Cs₃BrI₂ (P4/mmm), (001) biaxial strain, ε = +0.5%
functional: PBEsol
V/N: 43.7 Å³/atom

Al₂RuCo (P4/mmm)
functional: PET-OMat-S (machine-learned potential)
modulus of rigidity (Hill average): 102.0 GPa
modulus of elasticity (Hill average): 257.6 GPa
C11: 275.9 GPa
C12: 118.2 GPa
C13: 133.9 GPa
C33: 303.9 GPa

GaAlCu₂O₄ (P3̄m1)
functional: SevenNet-0 (machine-learned potential)
V/N: 10.8 Å³/atom

CsCl-type PdAl, uniaxially strained by +0.8% along [110]
functional: MEAM (force field)
remark: without LO-TO splitting
highest-frequency Γ mode without LO–TO splitting: 262 cm^-1